Computed values

With DFT (LDA), we obtain for Mn3AlSi in Pm-3m, cubic (at 10 GPa) a net spin moment of 0.72 μB per atom.